1. Co₃CuGa in P2₁3, No. 198: DFT-PBE volume 11.9 Å³/atom
2. W₄Mo₃N₇ in P6̄m2, No. 187, biaxially strained by -1.2% in the (112̄0) plane: DFT-PBE density of states within about 0.4 eV of the Fermi level 0.541 states/eV per atom
3. AgLiS in Cmcm, No. 63, biaxially strained by -2% in the (010) plane: PBE+D3(BJ) energy relative to the unstrained cell 2.140 meV/atom, mean in-plane stress, positive in tension -0.946 GPa
4. MnFe₃Ni₄ in P2/m, No. 10: AM05 net moment 1.45 μB/atom
5. ZnSnAs₂ in R3m, No. 160: PBEsol+D3(BJ) density of states within about 0.2 eV of the Fermi level 0.063 states/eV per atom, energy relative to the I-42d structure 32.57 meV/atom
6. Ti₅Ga₄ in P6₃/mcm, No. 193, [0001] axis strained uniaxially by +3%: optB88-vdW density of states within about 0.4 eV of the Fermi level 1.117 states/eV per atom
7. NiAgPt₂ in R3̄m, No. 166, at the lattice parameters of NiAgCu₂: WC (remark: doubtful) density of states within about 0.2 eV of the Fermi level 1.013 states/eV per atom
8. TaMoC₂ in P4/mmm, No. 123: DFT-PBEsol bulk modulus 350 GPa
9. Co₃SeGe₂S in R3m, No. 160, at the lattice parameters of Co₃SeSn₂S: DFT-PBEsol density of states within about 0.2 eV of the Fermi level 0.730 states/eV per atom, spin polarisation near the Fermi level 18.51 %, largest spin moment on one atom 0.169 μB
10. FeNiBP in Pm, No. 6, external pressure of 6 GPa: DFT-PBE volume 9.6 Å³/atom
11. NbTiO₄ in P4/mmm, No. 123, [001] axis strained uniaxially by +0.8%: DFT (LDA) net moment 0.16 μB/atom
12. In2PAs in P-4m2, +0.8% biaxial strain in the (110) plane: PET-MAD-S 1.6+D3(BJ) (machine-learned potential) (remark: without LO-TO splitting) top optical phonon 297 cm-1
13. CaTiO3 in R3m: DFT-r2SCAN mean electron mass 0.94 m_e
14. GaScO3 in Cm: LAK (remark: doubtful: it includes the strain energy of another functional's geometry) energy of formation -2.95 eV/atom
15. TaNbC₂ in R3̄m, No. 166: DFT-PBEsol resistivity times mean free path, ρλ (in the basal plane) 7.402 10⁻¹⁶ Ω m², resistivity times mean free path, ρλ (along c) 8.552 10⁻¹⁶ Ω m²
16. hexagonal FeTe: SCAN density of states within about 0.2 eV of the Fermi level 0.806 states/eV per atom, mean Fermi velocity 3.343 10⁵ m/s, spin polarisation near the Fermi level -32.72 %, largest spin moment on one atom 2.148 μB; vs experiment: FeTe (P4/nmm): ordered moment 2.3 μB (for Fe, approximate)
17. GeH in P4₂/mmc, No. 131: DFT-PBEsol density of states within about 0.2 eV of the Fermi level 0.285 states/eV per atom, mean Fermi velocity 11.39 10⁵ m/s
18. ZrVN₂ in P4/mmm, No. 123: MACE-MPA-0 (machine-learned potential) volume 10.8 Å³/atom
19. Ge₂Si in Imm2, No. 44: DFT-PBEsol (remark: doubtful) mean electron mass 0.26 m_e
20. Y₂AlGaO₆ in R3, No. 146: DFT-PBEsol theoretical smallest direct gap 4.933 eV
21. TaNbO₅ in Pmn2₁, No. 31, uniaxially strained by +3% along [001], zero transverse strain: HSE06@PBE theoretical band gap 4.00 eV
22. ThSbTe in P4/nmm, +1.5% biaxial strain in the (001) plane: DFT-r2SCAN lattice constant a 4.517 Å, lattice constant c 9.062 Å, density 8.648 g/cm³, mean distance to the nearest neighbour 3.270 Å, shortest distance from Te to its first shell of neighbours 3.336 Å, longest distance from Te to its first shell of neighbours 3.338 Å
23. La3RuAl2O9 in P4/mmm: MACE-MPA-0 (machine-learned potential) (remark: without LO-TO splitting) top optical phonon 756 cm-1
24. SnPSe₃ in P2₁/c, No. 14: HSE06@PBE theoretical band gap 1.91 eV; vs experiment: band gap 1.73 eV (single crystal)